{"formula": "La5YAu4Ga2", "sg": "I4mm", "xc": "GGA-PBEsol", "frequency of the lowest Γ-point optical mode (negative values denote imaginary frequencies) [cm^-1]": 27.62}
{"formula": "K4H2ClBr", "sg": "P2/m", "case": "(001) plane strained biaxially by -1.5%", "xc": "PET-OMat-S (machine-learned potential)", "frequency of the lowest Γ-point optical mode (negative values denote imaginary frequencies) [cm^-1]": 56.06}
{"formula": "Nb5Mn", "sg": "Cmmm", "xc": "r²SCAN", "frequency of the lowest Γ-point optical mode (negative values denote imaginary frequencies) [cm^-1]": 130.8}
{"formula": "Ni3PdZn8", "sg": "Pm-3m", "xc": "MACE-MPA-0 (machine-learned potential)", "frequency of the lowest Γ-point optical mode (negative values denote imaginary frequencies) [cm^-1]": 58.32}
{"formula": "In2GaPBi2", "sg": "P3m1", "xc": "r²SCAN", "remark": "metallic, and in good metals electrons carry most of the heat; the lattice part leaves out scattering by electrons, so may be too high", "frequency of the lowest Γ-point optical mode (negative values denote imaginary frequencies) [cm^-1]": 25.53, "directionally averaged lattice thermal conductivity κL at 300 K [W m⁻¹ K⁻¹]": 4.894, "κ_lat ⊥ c at 300 K [W m⁻¹ K⁻¹]": 5.254, "lattice thermal conductivity (κxx + κyy + κzz)/3 at 300 K with one isotope per element [W m⁻¹ K⁻¹]": 4.906}
{"formula": "LuInB2O6", "sg": "R-3", "xc": "r²SCAN", "frequency of the lowest Γ-point optical mode (negative values denote imaginary frequencies) [cm^-1]": 129.6, "directionally averaged lattice thermal conductivity κL at 300 K [W m⁻¹ K⁻¹]": 10.81, "κ_lat ⊥ c at 300 K [W m⁻¹ K⁻¹]": 11.09, "lattice thermal conductivity parallel to c (300 K) [W m⁻¹ K⁻¹]": 10.24, "lattice thermal conductivity (κxx + κyy + κzz)/3 at 300 K with one isotope per element [W m⁻¹ K⁻¹]": 10.93}
{"formula": "LaNi3Si", "sg": "P4mm", "xc": "MACE-MPA-0 (machine-learned potential)", "frequency of the lowest Γ-point optical mode (negative values denote imaginary frequencies) [cm^-1]": 67.50}
{"formula": "CdSnS2", "sg": "P4/mmm", "case": "on the lattice of CdPbS2", "xc": "GGA-PBEsol", "frequency of the lowest Γ-point optical mode (negative values denote imaginary frequencies) [cm^-1]": 38.61}
{"formula": "CuHg2AlS4", "sg": "I-42m", "xc": "GGA-PBEsol", "frequency of the lowest Γ-point optical mode (negative values denote imaginary frequencies) [cm^-1]": 42.59}
{"formula": "YNi2Al3", "sg": "P6/mmm", "case": "with the lattice vectors of YPd2Al3", "xc": "GGA-PBEsol", "frequency of the lowest Γ-point optical mode (negative values denote imaginary frequencies) [cm^-1]": 107.6}
{"formula": "BaAs2O4", "sg": "R-3m", "xc": "HSE06+D3", "remark": "doubtful: two programs disagree under rVV10", "frequency of the lowest Γ-point optical mode (negative values denote imaginary frequencies) [cm^-1]": -141.8}
{"formula": "NaCaAt3", "sg": "P6_3/mmc", "case": "P = 3 GPa", "xc": "r²SCAN", "frequency of the lowest Γ-point optical mode (negative values denote imaginary frequencies) [cm^-1]": -70.85, "relative permittivity εr (electronic contribution, averaged over directions)": 4.188, "n∞ (orientational average)": 2.046, "birefringence (ne − no)": -0.060}